Simulation summary

Formula, System, Method, Remark, Result
α-cristobalite SiO2(101) with 4.9 single silanols per nm², "reaction O-V(NMe2)3* + H2O → O-V(NMe2)2(OH)* + HNMe2 (co-reactant's ligand exchange; following O-H* + V(NMe2)4 → O-V(NMe2)3* + HNMe2; the grafted V is bonded to one O of the surface), 1.63 nm² cell", r²SCAN+rVV10, the reference surface isn't in its lowest form; the reference surface relaxed to a lower form, lower bound on the imaginary mode frequency at the first-order saddle point 202 cm⁻¹
"bare Si(100), with buckled dimers (p(2×2))", "reaction ZrCp(NMe2)3 → Zr(C5H5)(NMe2)2* + NMe2* (dissociative adsorption), 1.18 nm² cell", r²SCAN+rVV10, crowded by its periodic images; so low a frequency is only rough, saddle-point imaginary-mode frequency (lower bound) 52 cm⁻¹